First-principles data

Crystal	Case	Theory	Remark	O Bader charge (ground state) [e]	Bader charge of O with the core hole (hole charge included) [e]	Increase in the adsorbate's Bader electron population with the core hole (an overestimate of the charge transfer)
am-SiO<sub>2</sub> with a surface concentration of 4.1 Si-CH<sub>3</sub> moieties per nm²	O atom (in O2; bonded to O, and to Si of the surface) of reacted O3 (split into CH3O (with CH3 from the slab, with no bond to the surface) and O2 (on C and Si)), adsorbed at an areal density of 0.69/nm²	r²SCAN on r²SCAN+rVV10 geometries	one small patch, and a learned potential made the glass; other products may be lower	-0.84	-0.46	0.24